Simulation summary

Q: What does HISS give for near-interface N vacancy in Al$_{2}$O$_{3}$/GaN(0001) (at a depth of 1.5 Å in GaN, measured from interface 1 between its Ga face (0001) and Al$_{2}$O$_{3}$) (remark: one site in one model; a metastable level in HSE06; the defect moves or rebonds away from this site; includes a wider rearrangement of the stack; the same calculation in HSE06 missed its lab check)?
A: The +3/+2 trap level above the GaN valence band edge is 2.59 eV and the +2/+1 trap level above the GaN valence band edge is 1.23 eV.

Q: What does HISS give for an N dangling bond (backed by three Ga) near the interface of SiO2 on GaN(1-100) (1.0 Å into the GaN from interface 1) (remark: one site in one model; the same calculation in HSE06 failed its lab check on Si and SiC)?
A: The 0/-1 trap level above the GaN valence band edge is 1.90 eV.